DFT results

Al3GaAs2Sb2 in C2 | GGA-PBEsol | energy of formation -0.2 eV/atom
lanthanum scandium nitride LaSc5N6 in P-3m1 | GGA-PBEsol | energy of formation -1.9 eV/atom